## clean (001)-oriented monoclinic HfO2 surface, surface Hf atom (bonded to 5 O, and to 2 Cl of the adsorbate; 0.8 Å below the adsorbate-free surface's top heavy atom) beside intact adsorbed Si2Cl6, coverage = 0.95/nm2
PBEsol ΔSCF on r²SCAN+rVV10 geometries results
remark: its lab check passed, but had no case like this; the surface is metastable, as it has a lower form; its calibration, in a metal, may not carry over; at best metastable, as a reacted form is lower; less sure for a transition metal in a compound
Hf 4f7/2 core ionization energy (relative to the vacuum level of the surface with no adsorbate, calibrated using one experimental peak): 21.88 eV